binary-encounter-Bethe (BEB) theory on Hartree-Fock orbitals with an ωB97M-V threshold gives gaseous ZrCl4(NHMe2) (name: tetrachloro(dimethylamine)zirconium) (remark: not checked against measurements; Hartree-Fock's electronic state may differ from DFT's) a total electron-impact ionization cross section at 12 eV of 0.279 Å², a total electron-impact ionization cross section at 15 eV of 2.40 Å², a total electron-impact ionization cross section at 20 eV of 7.89 Å², a total electron-impact ionization cross section at 30 eV of 15.5 Å², a total electron-impact ionization cross section at 50 eV of 21.8 Å² and a total electron-impact ionization cross section at 70 eV of 23.2 Å².